Task: estimate the DFT-r2SCAN result for one N atom replacing one O atom in amorphous In-Ga-Zn oxide (In:Ga:Zn atomic ratio 1:1:4) (at an O site with original bond lengths of 1.85 and 1.85 Å (Ga–O) and 1.92 Å (Zn–O), EF at the CBM, relative to ½N2 and ½O2) (remark: a learned potential made the glass; not checked against measurements, and a related check on crystals missed; a single hole may be bound too weakly; one site in one model).
Answer: defect formation energy, q = 0 4.38 eV

Q: What does HSE06 on r2SCAN+rVV10 geometries give for rock salt AlN with Cr on 33.3% of the cation sites (stress-free, one quasi-random Al32Cr16N48 cell) (remark: the same calculation in r2SCAN+rVV10 missed its lab check; a structure has almost no gap, so the k-mesh may be too coarse; an electronic state is unsure; sensitive to the k-mesh or electronic state)?
A: The ΔE vs. wurtzite (B4) is -203.1 meV per formula unit.

Task: estimate the TASK result for breithauptite (NiSb) [P63/mmc] (remark: not checked against measurements).
Answer: SF, summed over both spins 30.4 Å⁻², Fermi velocity averaged over the Fermi surface 8.92 ×10⁵ m/s and N(EF) 0.394 states/(eV atom)

Task: estimate the r2SCAN+rVV10 result for tBuOH adsorbed on a free monolayer of MoS2 (coverage 0.72 per nm², intact).
Answer: surface preparation energy (distortion to the adsorption geometry) 0.00 eV, adsorbate strain energy (distortion/interaction analysis) 0.00 eV, interaction energy between the deformed adsorbate and the deformed surface -0.34 eV and non-local van der Waals contribution to the adsorption energy -0.25 eV

Task: estimate the PW6B95-D3(BJ)//ωB97X-D3(BJ) result for gas-phase ligand exchange between Hf(CH3O)4 and AlH3 to form HfH(CH3O)3 and AlH2(CH3O) (remark: not checked against measurements).
Answer: enthalpy change of the reaction at 298 K 23.3 kJ mol⁻¹

Q: What does PBEsol on HSE06 geometries give for the model's 80 Si atoms bonded to four Si in the Si in a stack of film of ZrO2 on SiO2-covered Si(001) (remark: atoms' shifts narrowly missed their lab check; one small model of the interface; the frozen core made Si's shifts 12% too large in test molecules)?
A: The mean initial-state Si 2p BE shift vs. the mean line inside the Si is -0.05 eV, the minimum initial-state ΔBE(Si 2p) vs. mean line in the Si interior is -0.56 eV and the highest initial-state silicon 2p binding energy minus the corresponding mean inside the Si is 0.17 eV.

Q: What does PBEsol ΔSCF on r2SCAN+rVV10 geometries give for a C atom (in C3H7ClSi; bonded to 3 H and C) of reacted Si(nPr)Cl3 (split into C3H7ClSi (on Co) and 2 × Cl (on Co)) on clean Co(0001) surface (surface concentration Γ = 1.19 nm⁻²) (remark: not checked against measurements; other products may be lower; the hole is probably overscreened in this small cell; a charge-transfer final state, so the main line may lie higher)?
A: The core-level C 1s binding-energy shift (relative to C bonded to 3 H and C in gaseous Si(nPr)Cl3, after adding the adsorbate-free surface's work function) is -0.46 eV.

Q: What does r2SCAN+rVV10//rev-vdW-DF2 give for OH adsorbed on Ir(111) precovered with 1.9 (EtCp) per nm² (1.61 nm² cell) (remark: the same calculation in rev-vdW-DF2 missed its lab check on clean surfaces)?
A: The E_form using H2O gas and H2 gas as references is 0.06 eV.

Task: estimate the DFT-r2SCAN result for carbon at the Σ9 (221)[1-10] symmetric tilt grain boundary in fcc rhodium (most stable solute configuration, Γ = 1/0.87 atoms/nm²).
Answer: shortest C-Rh distance from the solute 1.97 angstrom, Bader charge on the C solute atom -0.51 e and Voronoi volume VV of solute C 10.3 Å^3

Q: What does ωB97M-V/SMD//B3LYP-D4 give for Si–Si oxidation in SiH(OH)2–SiH3 (Si cluster model) by CH3COOOH(aq) (explicit solvation by 3 extra waters, 1 molar etchant, oxidation in more than one elementary step) (remark: this method missed its lab check)?
A: The Gibbs free energy of activation ΔG‡ at 25 °C for the greatest climb from the reactants or any previously reached minimum is 71.9 kJ mol⁻¹, the decadic logarithm of the Eyring–Polanyi rate per bond in s⁻¹ at 25 °C with etchant at 1 mol dm⁻³ is 0.2 and the base-10 logarithm of the second-order rate constant per bond in L/(mol·s) from the Eyring equation at 25 °C and infinite dilution is 0.2.

Task: estimate the r2SCAN+rVV10 result for the 180° polarization domain wall on (10-10) in wurtzite-structure AgI (zigzag polarity inversion boundary (IDB*)).
Answer: Ag mean bond length (domain interior) 2.822 angstrom and mean Ag bond length at the domain wall 2.881 angstrom

Task: estimate the DFT-HSE06 result for extra H atom at an interstitial site near the amorphous HfO2/amorphous SiO2 interface (within amorphous SiO2, 2.1 Å off interface 1, attached to 1 O in charge state q = +1, to 1 Hf and 1 Si in charge state q = -1) (remark: one site in one model; shallow levels aren't counted; its depth differs with its charge).
Answer: lowest-formation-energy charge state with the Fermi level at the valence band edge of amorphous HfO2 1 e and stable charge state at the CBM of amorphous HfO2 -1 e